Sc₂S₂Te (space group Immm), biaxially strained by +4.5% in the (100) plane, cell otherwise fixed | DFT (r2SCAN) | E(ε) − E(0) 39.44 meV per atom | average in-plane normal stress (+ tensile, − compressive) 4.950 GPa
Ag₄NaCl₅ (space group I4/mmm), +1.5% axial strain along [001] at fixed cross-section | r²SCAN+D4 | E(ε) − E(0) 1.017 meV per atom | uniaxial stress σ (positive in tension) 0.997 GPa
Hg₆MgSe₅Te₂ (space group R3m), biaxial ε_∥ = -1.6%, (0001) plane | DFT-PBEsol | E(ε) − E(0) 3.881 meV per atom | average in-plane normal stress (+ tensile, − compressive) -1.295 GPa
Ag5Al (space group P4/mmm), +1.5% uniaxial strain along [100] | PET-OMAD-S (machine-learned potential) | E(ε) − E(0) 0.821 meV per atom | uniaxial stress σ (positive in tension) 0.969 GPa